DFT results

CdBrI, isolated sheet, biaxially strained in plane by +1.6%; PBEsol; calculated minimum direct energy gap 2.597 eV
Cu3In2GaSe6 (P-4m2), +1% biaxial strain in the (001) plane; PBE0; calculated minimum direct energy gap 1.351 eV
GeSi2 (C2/m), -1.5% uniaxial strain parallel to [100]; PBE; calculated minimum direct energy gap 0.362 eV
As2Te3, isolated sheet; HSE06; calculated minimum direct energy gap 1.234 eV